Relaxed structures from a DFT study of these cases:
- an O vacancy with added NH near the interface of SiO2 on Si(001) (model 2)
- an O vacancy near the interface of SiO2 on Si(001) (model 2)

They can include metastable forms and reference structures, such as a clean host or a free molecule. Learned potentials proposed many of the starting structures, and made any amorphous part.

A periodic cell (H7NO83Si167), relaxed in r2SCAN:
258
Lattice="12.1738 0 0 0 12.1738 0 0.0833 -0.0539 29.9199" pbc="T T T"
H 12.12 8.181 0.058
Si 9.068 6.954 0.21
Si 7.025 10.75 0.534
Si 4.106 5.247 0.669
O 7.848 7.936 0.663
Si 0.933 0.407 0.814
O 8.601 5.578 0.924
H 3.525 1.234 1.108
Si 10.058 3.01 1.085
O 3.854 6.797 1.059
Si 11.162 7.758 1.094
O 2.041 11.422 1.144
Si 4.91 1.762 1.216
Si 0.021 4.1 1.219
Si 10.906 11.644 1.255
Si 7.31 8.845 1.937
O 2.978 9.099 1.887
Si 6.141 0.053 2.21
Si 8.729 4.591 2.227
Si 1.129 2.335 2.295
Si 4.732 3.757 2.371
Si 3.533 7.649 2.415
Si 9.914 1.151 2.476
Si 12.049 6.069 2.465
Si 10.988 9.658 2.465
Si 2.507 10.564 2.456
Si 6.734 4.274 3.533
Si 5.581 8.001 3.505
Si 7.922 0.664 3.632
Si 9.024 9.191 3.619
Si 4.347 11.497 3.615
Si 2.95 3.004 3.679
Si 1.789 6.675 3.705
Si 10.265 5.459 3.819
Si 0.629 10.223 3.829
Si 11.639 1.813 3.87
Si 6.122 6.128 4.897
Si 3.669 1.163 4.976
Si 7.3 2.479 4.99
Si 9.629 7.351 5.042
Si 4.93 9.714 5.017
Si 8.482 10.997 5.016
Si 2.384 4.837 5.051
Si 0.039 12.108 5.127
Si 10.963 3.655 5.154
Si 1.212 8.429 5.168
Si 4.283 5.479 6.309
Si 1.883 0.564 6.416
Si 5.478 1.831 6.351
Si 9.104 3.035 6.425
Si 7.848 6.706 6.406
Si 11.49 7.888 6.431
Si 3.093 9.091 6.403
Si 6.696 10.362 6.406
Si 10.325 11.543 6.401
Si 0.607 4.269 6.484
Si 6.087 0.014 7.741
Si 4.871 3.66 7.719
Si 3.67 7.27 7.747
Si 9.731 1.196 7.764
Si 1.238 2.398 7.771
Si 8.493 4.874 7.764
Si 12.13 6.089 7.815
Si 7.271 8.534 7.771
Si 10.923 9.731 7.777
Si 2.468 10.918 7.769
Si 7.915 0.586 9.114
Si 11.574 1.781 9.125
Si 3.051 3.042 9.117
Si 6.682 4.247 9.124
Si 1.818 6.715 9.12
Si 5.456 7.915 9.133
Si 9.1 9.125 9.13
Si 0.603 10.337 9.11
Si 4.275 11.571 9.113
Si 10.311 5.461 9.157
Si 3.652 1.202 10.484
Si 7.286 2.391 10.47
Si 10.937 3.604 10.474
Si 2.418 4.876 10.463
Si 6.093 6.094 10.475
Si 9.716 7.317 10.491
Si 1.201 8.539 10.498
Si 4.852 9.758 10.484
Si 8.522 10.952 10.499
Si 12.184 12.134 10.516
Si 5.473 1.779 11.849
Si 9.113 2.964 11.826
Si 0.582 4.261 11.815
Si 4.262 5.476 11.805
Si 6.678 10.37 11.832
Si 1.846 0.579 11.877
Si 7.906 6.722 11.854
Si 11.529 7.94 11.86
Si 3.015 9.193 11.851
Si 10.357 11.513 11.89
Si 4.878 3.634 13.149
Si 8.499 4.825 13.112
Si 3.649 7.334 13.107
Si 9.721 1.153 13.236
Si 1.234 2.446 13.158
Si 12.085 6.083 13.163
Si 7.321 8.596 13.2
Si 10.961 9.716 13.333
Si 2.428 10.957 13.341
Si 6.033 12.126 13.259
Si 1.802 6.703 14.38
Si 11.592 1.84 14.502
Si 3.079 3.029 14.504
Si 6.705 4.237 14.495
Si 10.25 5.426 14.529
Si 5.466 7.957 14.469
Si 7.869 0.525 14.597
Si 9.089 9.182 14.697
Si 4.273 11.502 14.748
Si 0.587 10.389 14.757
Si 2.503 4.944 15.714
Si 6.197 6.153 15.748
Si 7.4 2.447 15.845
Si 9.174 7.094 15.809
Si 10.995 3.643 15.876
Si 1.342 8.428 15.903
Si 12.153 0.165 16.045
Si 3.672 1.275 15.966
Si 4.921 9.58 16.107
Si 8.492 11.003 16.163
O 7.679 6.636 16.379
Si 4.172 6.002 17.032
H 10.023 7.22 17.024
Si 0.636 4.513 17.095
Si 5.577 1.985 17.193
Si 9.339 2.61 17.202
Si 10.101 0.276 17.272
Si 3.312 8.244 17.282
Si 1.823 0.863 17.369
Si 12.125 7.399 17.43
Si 6.786 9.965 17.551
N 0.113 5.886 17.922
O 5.343 3.337 18.069
O 6.047 0.847 18.247
H 2.194 11.857 18.194
O 11.417 8.485 18.374
Si 1.504 2.939 18.543
O 9.086 3.362 18.661
Si 4.285 4.381 18.713
O 3.014 8.554 18.874
Si 6.037 11.613 19.029
O 2.938 3.547 19.075
O 8.94 7.813 19.295
Si 7.378 8.365 19.309
O 9.785 10.216 19.337
O 6.336 7.111 19.482
Si 10.282 8.704 19.505
Si 10.451 11.689 19.454
O 4.537 11.39 19.617
O 0.529 2.839 19.838
O 12.031 11.671 19.877
O 4.92 4.943 20.091
Si 8.901 3.226 20.267
O 7.07 11.718 20.278
Si 2.975 8.338 20.484
H 7.228 9.169 20.544
O 7.865 2.023 20.566
Si 5.434 6.375 20.633
O 9.644 0.166 20.701
O 2.313 0.031 20.792
O 10.33 2.907 20.947
O 1.489 7.882 20.932
O 11.03 8.583 20.913
O 8.267 4.528 21
O 4.132 7.295 20.952
Si 3.651 11.289 20.963
Si 8.099 0.505 21.066
Si 11.904 2.717 21.225
O 3.254 9.747 21.205
Si 0.741 12.085 21.186
Si 0.064 7.857 21.703
O 0.131 1.266 21.819
O 11.762 6.322 21.791
O 6.337 6.025 21.941
O 4.546 11.752 22.218
O 0.145 3.804 22.33
Si 7.356 4.811 22.324
O 0.673 10.93 22.287
H 7.9 0.355 22.509
O 6.586 3.446 22.767
Si 12.037 5.253 22.956
O 0.12 8.588 23.159
O 8.261 5.24 23.605
Si 12.233 10.164 23.552
O 1.177 5.767 23.722
Si 4.598 0.022 23.765
O 4.971 1.587 23.763
O 10.724 10.715 23.782
O 10.835 5.297 24.02
Si 6.125 2.65 24.103
O 3.144 11.915 24.421
Si 9.446 4.788 24.621
O 5.716 11.397 24.604
O 9.564 3.172 24.72
O 7.347 1.846 24.819
O 8.214 10.641 24.76
O 6.331 8.88 24.947
O 0.979 10.452 24.862
O 3.253 5.199 25.03
O 5.617 6.352 24.959
Si 9.738 11.085 25.013
O 5.513 3.739 25.118
O 9.684 0.53 25.212
Si 1.669 5.39 25.197
Si 6.732 10.395 25.336
Si 8.852 1.907 25.429
Si 4.761 5.096 25.514
Si 2.393 10.962 25.482
O 0.988 3.967 25.615
Si 6.062 7.603 25.881
O 3.333 9.702 25.87
O 9.227 5.447 26.087
O 1.293 6.612 26.198
O 10.311 10.174 26.219
O 2.918 2.432 26.588
O 7.4 7.245 26.715
O 0.456 1.546 26.816
Si 1.383 2.9 26.777
O 4.876 7.912 26.936
O 2.144 11.733 26.878
O 8.783 2.221 27.011
O 6.673 10.549 26.967
O 4.745 5.174 27.131
H 3.635 2.67 27.187
Si 8.295 6.024 27.277
Si 3.743 8.998 27.279
O 12.024 8.498 27.492
Si 1.102 7.429 27.586
Si 11.128 9.867 27.567
Si 0.904 0.22 27.668
O 7.319 4.818 27.772
O 2.435 8.298 27.921
O 12.002 11.205 27.854
O 5.44 2.927 28.085
O 1.134 3.688 28.151
Si 5.784 4.518 28.164
O 5.507 0.301 28.259
O 4.42 10.062 28.311
Si 5.836 10.874 28.347
O 9.285 0.146 28.489
Si 8.882 1.716 28.527
O 9.164 6.599 28.523
O 0.93 6.281 28.734
O 10.002 9.778 28.756
Si 5.869 1.679 29.04
O 1.277 0.735 29.163
O 7.464 1.82 29.29
Si 1.314 4.787 29.3
O 9.883 2.644 29.393
O 5.5 5.13 29.624
Si 9.392 11.088 29.578
O 2.888 4.714 29.746

A periodic cell (H7NO83Si167), relaxed in r2SCAN:
258
Lattice="12.1738 0 0 0 12.1738 0 0.0833 -0.0539 29.9199" pbc="T T T"
H 12.12 8.181 0.055
Si 9.066 6.95 0.206
Si 7.024 10.749 0.538
Si 4.107 5.249 0.666
O 7.849 7.934 0.66
Si 0.932 0.409 0.816
O 8.602 5.575 0.924
H 3.526 1.233 1.114
Si 10.06 3.009 1.089
O 3.863 6.8 1.056
Si 11.162 7.756 1.09
O 2.042 11.422 1.141
Si 4.911 1.761 1.217
Si 0.023 4.098 1.217
Si 10.907 11.644 1.256
Si 7.313 8.842 1.938
O 2.983 9.1 1.884
Si 6.144 0.054 2.212
Si 8.732 4.591 2.229
Si 1.132 2.335 2.297
Si 4.735 3.759 2.369
Si 3.538 7.65 2.413
Si 9.918 1.15 2.48
Si 12.053 6.068 2.462
Si 10.991 9.655 2.464
Si 2.51 10.564 2.454
Si 6.737 4.272 3.533
Si 5.586 7.999 3.506
Si 7.927 0.66 3.635
Si 9.029 9.187 3.619
Si 4.35 11.496 3.615
Si 2.955 3.004 3.679
Si 1.794 6.675 3.703
Si 10.271 5.457 3.819
Si 0.633 10.222 3.827
Si 11.645 1.811 3.874
Si 6.127 6.125 4.896
Si 3.675 1.162 4.976
Si 7.306 2.476 4.99
Si 9.636 7.348 5.044
Si 4.936 9.713 5.016
Si 8.489 10.992 5.017
Si 2.389 4.837 5.051
Si 0.046 12.105 5.129
Si 10.969 3.654 5.157
Si 1.22 8.428 5.168
Si 4.289 5.476 6.309
Si 1.892 0.56 6.419
Si 5.485 1.827 6.351
Si 9.109 3.031 6.426
Si 7.854 6.701 6.405
Si 11.499 7.884 6.433
Si 3.101 9.091 6.405
Si 6.702 10.357 6.406
Si 10.332 11.537 6.404
Si 0.615 4.268 6.486
Si 6.093 0.009 7.741
Si 4.88 3.656 7.718
Si 3.678 7.268 7.748
Si 9.735 1.19 7.763
Si 1.248 2.396 7.772
Si 8.498 4.87 7.766
Si 12.14 6.086 7.819
Si 7.277 8.527 7.77
Si 10.935 9.725 7.782
Si 2.481 10.917 7.776
Si 7.918 0.581 9.115
Si 11.582 1.774 9.119
Si 3.066 3.033 9.118
Si 6.687 4.245 9.128
Si 1.831 6.709 9.124
Si 5.463 7.912 9.136
Si 9.107 9.116 9.127
Si 0.619 10.328 9.116
Si 4.29 11.568 9.124
Si 10.317 5.456 9.156
Si 3.666 1.2 10.497
Si 7.288 2.387 10.472
Si 10.942 3.593 10.466
Si 2.44 4.869 10.46
Si 6.099 6.093 10.481
Si 9.724 7.312 10.492
Si 1.223 8.53 10.508
Si 4.868 9.752 10.494
Si 8.525 10.942 10.494
Si 12.193 12.129 10.512
Si 9.118 2.957 11.821
Si 0.599 4.242 11.792
Si 4.273 5.476 11.82
Si 6.694 10.362 11.846
Si 1.856 0.56 11.878
Si 5.482 1.788 11.873
Si 7.911 6.724 11.857
Si 11.543 7.932 11.855
Si 3.042 9.18 11.87
Si 10.362 11.5 11.874
Si 1.246 2.433 13.146
Si 8.505 4.821 13.102
Si 12.12 6.062 13.132
Si 3.687 7.329 13.144
Si 9.714 1.131 13.218
Si 4.899 3.652 13.184
Si 7.349 8.594 13.224
Si 10.975 9.715 13.323
Si 6.034 12.121 13.268
Si 2.427 10.938 13.353
Si 1.801 6.723 14.378
Si 11.598 1.793 14.464
Si 3.076 3.032 14.509
Si 6.741 4.262 14.532
Si 10.275 5.424 14.479
Si 5.516 7.951 14.515
Si 7.871 0.511 14.602
Si 9.134 9.157 14.708
Si 0.594 10.333 14.767
Si 4.265 11.495 14.752
Si 2.531 4.973 15.703
Si 10.986 3.604 15.797
Si 6.351 6.195 15.822
Si 7.403 2.438 15.854
Si 9.405 7.111 15.885
Si 12.146 0.13 16.024
Si 3.666 1.274 15.969
Si 1.149 8.327 15.967
Si 4.852 9.562 16.117
Si 8.485 10.976 16.162
O 7.865 6.648 16.442
Si 0.625 4.461 16.994
Si 4.216 6.021 17.036
Si 5.569 1.982 17.199
Si 9.354 2.603 17.191
Si 11.478 7.305 17.163
Si 10.098 0.265 17.26
Si 3.2 8.212 17.286
Si 1.802 0.858 17.356
Si 6.74 9.951 17.547
N 12.148 5.852 17.813
O 5.324 3.328 18.082
H 2.175 11.879 18.215
O 6.031 0.844 18.255
Si 1.475 2.94 18.511
O 11.3 8.233 18.488
O 9.129 3.377 18.65
Si 4.263 4.383 18.703
H 12.019 5.762 18.816
O 2.996 8.535 18.89
O 2.899 3.56 19.042
Si 6.027 11.604 19.026
Si 7.268 8.378 19.345
O 9.793 10.202 19.284
O 8.825 7.832 19.415
Si 10.454 11.673 19.435
O 6.243 7.107 19.491
Si 10.203 8.68 19.563
O 4.532 11.373 19.624
O 0.464 2.927 19.788
O 12.032 11.652 19.873
O 4.862 4.922 20.106
Si 8.89 3.227 20.249
O 7.068 11.708 20.27
O 7.864 2.011 20.515
Si 2.933 8.332 20.496
H 7.05 9.189 20.566
O 9.645 0.146 20.685
Si 5.366 6.356 20.651
O 2.313 0.021 20.789
O 1.43 7.916 20.929
Si 8.1 0.501 21.043
O 10.305 2.914 20.966
O 8.237 4.524 20.976
O 4.057 7.261 20.989
O 10.954 8.636 20.984
Si 3.647 11.274 20.969
Si 11.887 2.741 21.201
O 3.24 9.737 21.217
Si 0.74 12.085 21.176
Si 12.19 7.898 21.72
O 0.149 1.293 21.766
O 11.735 6.346 21.776
O 6.296 6.004 21.94
O 4.541 11.736 22.224
O 0.141 3.832 22.297
Si 7.332 4.801 22.308
O 0.66 10.957 22.305
H 7.904 0.379 22.489
O 6.585 3.424 22.753
Si 12.017 5.272 22.941
O 0.108 8.608 23.183
O 8.242 5.237 23.583
Si 12.221 10.186 23.568
O 1.152 5.786 23.714
Si 4.589 0.018 23.768
O 4.96 1.583 23.756
O 10.711 10.735 23.788
O 10.811 5.298 23.998
Si 6.112 2.647 24.096
O 3.133 11.917 24.421
Si 9.423 4.792 24.606
O 5.704 11.401 24.616
O 9.544 3.177 24.715
O 7.329 1.851 24.829
O 8.201 10.645 24.763
O 6.318 8.883 24.948
O 0.964 10.472 24.878
O 3.237 5.219 25.013
O 5.609 6.356 24.958
Si 9.723 11.095 25.02
O 5.492 3.747 25.092
O 9.668 0.539 25.219
Si 1.653 5.404 25.188
Si 6.722 10.397 25.342
Si 8.836 1.916 25.434
Si 4.744 5.101 25.503
Si 2.385 10.972 25.491
O 0.974 3.977 25.603
Si 6.05 7.606 25.882
O 3.32 9.709 25.877
O 9.208 5.459 26.069
O 1.279 6.622 26.193
O 10.299 10.18 26.222
O 2.916 2.456 26.55
O 7.386 7.253 26.719
O 0.453 1.556 26.814
Si 1.38 2.91 26.763
O 4.861 7.912 26.935
O 2.146 11.748 26.886
O 8.778 2.233 27.015
O 6.668 10.544 26.973
O 4.726 5.166 27.12
H 3.627 2.651 27.171
Si 8.281 6.027 27.27
Si 3.732 9 27.284
O 12.016 8.504 27.491
Si 1.091 7.433 27.585
Si 11.123 9.875 27.568
Si 0.899 0.231 27.67
O 7.304 4.817 27.753
O 11.998 11.212 27.848
O 2.425 8.301 27.925
O 5.43 2.921 28.077
O 1.145 3.694 28.141
Si 5.771 4.513 28.152
O 5.504 0.299 28.262
O 4.415 10.06 28.316
Si 5.832 10.871 28.353
O 9.279 0.151 28.491
Si 8.877 1.721 28.53
O 9.155 6.59 28.518
O 0.921 6.281 28.729
O 9.999 9.785 28.758
Si 5.863 1.678 29.039
O 1.27 0.743 29.165
O 7.458 1.826 29.29
Si 1.312 4.789 29.296
O 9.88 2.646 29.397
O 5.494 5.127 29.612
Si 9.389 11.093 29.581
O 2.883 4.722 29.748

A periodic cell (H7NO83Si167), relaxed in HSE06:
258
Lattice="12.1738 0 0 0 12.1738 0 0.0833 -0.0539 29.9199" pbc="T T T"
H 12.096 8.162 0.071
Si 9.046 6.942 0.23
Si 7.03 10.745 0.555
Si 4.11 5.254 0.686
O 7.834 7.923 0.693
Si 0.933 0.405 0.839
O 8.598 5.568 0.953
Si 10.053 3.008 1.113
O 3.897 6.803 1.09
Si 11.143 7.748 1.112
H 3.528 1.228 1.166
Si 4.915 1.755 1.245
Si 0.013 4.098 1.238
O 2.045 11.428 1.172
Si 10.912 11.638 1.285
O 2.988 9.1 1.907
Si 7.311 8.843 1.962
Si 6.153 0.049 2.229
Si 1.13 2.337 2.308
Si 8.735 4.589 2.257
Si 4.743 3.758 2.383
Si 3.546 7.654 2.436
Si 9.923 1.147 2.501
Si 12.046 6.067 2.483
Si 10.992 9.648 2.485
Si 2.515 10.562 2.474
Si 5.589 8.007 3.529
Si 6.739 4.27 3.553
Si 9.029 9.188 3.636
Si 4.358 11.495 3.628
Si 7.932 0.659 3.651
Si 2.958 3.004 3.685
Si 1.794 6.676 3.713
Si 10.272 5.457 3.841
Si 0.636 10.218 3.842
Si 11.649 1.813 3.887
Si 6.131 6.126 4.908
Si 3.68 1.164 4.981
Si 7.309 2.475 5.003
Si 4.941 9.717 5.034
Si 8.492 10.993 5.031
Si 2.392 4.836 5.056
Si 9.637 7.351 5.057
Si 0.049 12.104 5.136
Si 10.973 3.654 5.17
Si 1.223 8.426 5.18
Si 4.292 5.477 6.312
Si 1.897 0.561 6.42
Si 5.487 1.828 6.357
Si 9.113 3.03 6.433
Si 7.856 6.702 6.414
Si 11.501 7.884 6.44
Si 3.104 9.092 6.412
Si 6.707 10.36 6.417
Si 10.337 11.537 6.41
Si 0.62 4.269 6.492
Si 6.097 0.012 7.745
Si 4.884 3.658 7.719
Si 3.682 7.267 7.749
Si 9.741 1.19 7.765
Si 1.254 2.396 7.772
Si 8.502 4.87 7.768
Si 12.144 6.087 7.821
Si 7.28 8.529 7.774
Si 10.939 9.726 7.785
Si 2.484 10.919 7.777
Si 7.923 0.582 9.113
Si 11.588 1.774 9.115
Si 3.071 3.034 9.115
Si 6.69 4.246 9.126
Si 1.835 6.712 9.121
Si 5.466 7.913 9.134
Si 9.11 9.117 9.126
Si 0.623 10.33 9.114
Si 4.293 11.57 9.121
Si 10.321 5.457 9.155
Si 3.67 1.201 10.491
Si 7.292 2.387 10.465
Si 10.947 3.593 10.458
Si 2.445 4.871 10.453
Si 6.104 6.095 10.474
Si 9.728 7.314 10.487
Si 1.228 8.532 10.503
Si 4.871 9.754 10.487
Si 8.529 10.944 10.488
Si 12.198 12.131 10.506
Si 9.123 2.955 11.808
Si 0.603 4.244 11.778
Si 4.278 5.478 11.809
Si 7.915 6.726 11.848
Si 11.547 7.935 11.846
Si 6.697 10.366 11.834
Si 1.861 0.561 11.868
Si 5.487 1.788 11.863
Si 3.046 9.184 11.86
Si 10.368 11.501 11.864
Si 1.25 2.436 13.127
Si 8.509 4.819 13.084
Si 12.124 6.063 13.115
Si 3.694 7.332 13.128
Si 9.719 1.131 13.203
Si 4.906 3.654 13.168
Si 7.353 8.6 13.207
Si 10.982 9.719 13.311
Si 2.432 10.94 13.339
Si 6.036 12.122 13.255
Si 11.603 1.795 14.443
Si 1.805 6.728 14.354
Si 3.08 3.035 14.484
Si 6.748 4.259 14.513
Si 10.28 5.42 14.456
Si 5.521 7.958 14.496
Si 7.877 0.51 14.583
Si 9.136 9.163 14.687
Si 4.268 11.495 14.738
Si 0.601 10.337 14.752
Si 2.539 4.978 15.672
Si 7.408 2.433 15.833
Si 10.99 3.602 15.775
Si 6.362 6.199 15.79
Si 9.409 7.112 15.849
Si 3.667 1.28 15.943
Si 1.154 8.327 15.945
Si 12.155 0.137 16.001
Si 4.857 9.563 16.101
Si 8.489 10.978 16.142
O 7.874 6.652 16.407
Si 0.633 4.467 16.958
Si 4.228 6.028 16.993
Si 11.478 7.303 17.127
Si 10.107 0.267 17.228
Si 5.569 1.987 17.172
Si 9.357 2.6 17.166
Si 1.805 0.88 17.333
Si 3.204 8.207 17.261
Si 6.742 9.965 17.529
N 12.145 5.851 17.77
O 5.335 3.346 18.034
O 6.005 0.852 18.239
H 2.18 11.912 18.202
Si 1.49 2.966 18.486
O 11.294 8.215 18.458
O 9.123 3.365 18.626
Si 4.281 4.399 18.663
H 12.02 5.762 18.77
O 2.994 8.5 18.869
O 2.919 3.579 18.997
Si 6.025 11.617 19.011
O 9.838 10.206 19.246
Si 7.275 8.404 19.335
O 8.828 7.857 19.405
Si 10.476 11.681 19.404
O 6.251 7.136 19.489
Si 10.217 8.681 19.54
O 4.545 11.373 19.629
O 0.5 2.975 19.776
O 12.049 11.685 19.85
O 4.88 4.938 20.063
Si 8.906 3.226 20.228
O 7.08 11.722 20.24
O 7.887 2.013 20.517
Si 2.937 8.315 20.476
H 7.061 9.223 20.55
O 9.656 0.143 20.647
Si 5.379 6.362 20.633
O 2.325 0.012 20.785
O 10.332 2.921 20.919
O 1.438 7.9 20.921
Si 8.119 0.498 21.02
O 8.258 4.516 20.969
O 4.066 7.255 20.976
O 10.971 8.631 20.955
Si 3.652 11.261 20.965
Si 11.911 2.771 21.176
O 3.239 9.725 21.184
Si 0.749 12.107 21.159
O 0.183 1.327 21.736
Si 12.2 7.905 21.711
O 11.732 6.363 21.8
O 6.309 5.993 21.915
O 4.532 11.701 22.235
O 0.128 3.853 22.292
Si 7.344 4.794 22.293
O 0.633 10.996 22.296
H 7.931 0.354 22.465
O 6.592 3.424 22.741
Si 12.008 5.281 22.956
O 0.119 8.638 23.16
O 8.245 5.226 23.575
Si 12.222 10.209 23.559
O 4.985 1.565 23.73
O 1.138 5.783 23.739
Si 4.603 0.004 23.769
O 10.711 10.737 23.807
O 10.802 5.301 24.011
Si 6.112 2.649 24.081
O 3.157 11.926 24.445
Si 9.414 4.798 24.618
O 5.72 11.391 24.613
O 7.328 1.879 24.836
O 9.544 3.188 24.751
O 8.208 10.63 24.791
O 0.978 10.491 24.857
O 3.22 5.233 25.036
O 5.597 6.355 24.963
O 6.32 8.876 24.97
Si 9.724 11.098 25.035
O 5.458 3.745 25.057
O 9.651 0.542 25.218
Si 1.638 5.41 25.213
Si 8.83 1.921 25.45
Si 6.724 10.389 25.358
Si 4.732 5.098 25.499
Si 2.385 10.986 25.498
O 0.964 3.987 25.64
Si 6.033 7.598 25.894
O 3.304 9.72 25.903
O 9.183 5.475 26.074
O 1.26 6.629 26.211
O 10.309 10.199 26.241
O 2.9 2.453 26.562
O 7.356 7.24 26.746
Si 1.373 2.917 26.792
O 0.44 1.57 26.857
O 4.836 7.904 26.931
O 2.126 11.765 26.885
O 8.774 2.213 27.034
O 6.655 10.548 26.986
O 4.733 5.145 27.113
H 3.615 2.637 27.177
Si 8.262 6.022 27.288
Si 3.721 8.999 27.298
O 12.012 8.514 27.513
Si 1.08 7.438 27.602
Si 11.122 9.885 27.589
Si 0.893 0.237 27.693
O 7.296 4.803 27.766
O 2.416 8.299 27.938
O 11.999 11.216 27.874
O 5.417 2.908 28.098
O 1.166 3.701 28.172
Si 5.763 4.498 28.158
O 5.485 0.284 28.293
O 4.42 10.04 28.335
Si 5.828 10.863 28.371
O 9.286 0.157 28.532
O 9.127 6.583 28.542
Si 8.869 1.719 28.553
O 0.909 6.286 28.744
O 10.001 9.794 28.776
Si 5.85 1.666 29.059
O 1.271 0.732 29.189
O 7.443 1.81 29.299
Si 1.303 4.801 29.323
O 9.854 2.654 29.425
O 5.475 5.119 29.61
Si 9.394 11.095 29.609
O 2.862 4.75 29.802
